- dehydroxylated pyrophyllite (Al2Si4O11) (P-1, No. 2): DFT-HSE06 calculated band gap 6.13 eV
- MgSnP2 (P-4m2, No. 115), (110) slab: DFT-r2SCAN surface energy 0.80 J/m2